Calculations on Ca2Na2Nb6O36Te3W3 (P-3m1) with DFT (r2SCAN) yield an energy of formation of -2.3 eV/atom.
With r²SCAN+rVV10, we obtain for MoSe5TiV (P-1) an energy of formation of -1.0 eV/atom.
Calculations on digallium selenide (Ga2Se) (P-3m1) with r²SCAN+rVV10 yield an energy of formation of -0.4 eV/atom.
With hybrid DFT (HSE06), we obtain for GeO8Zr3 (I-42m) an energy of formation of -3.1 eV/atom.
Calculations on LaTh3Fe8Ge8 (P4/mmm) with DFT (r2SCAN) yield an energy of formation of -0.4 eV/atom.
With r²SCAN+rVV10, we obtain for BNiSb2 (P-1) an energy of formation of -0.1 eV/atom.
With r²SCAN+rVV10, we obtain for Bi2Se5Si (P-1) an energy of formation of -0.4 eV/atom.
With r²SCAN+rVV10, we obtain for Fe2KS3 (Cmcm) an energy of formation of -0.9 eV/atom.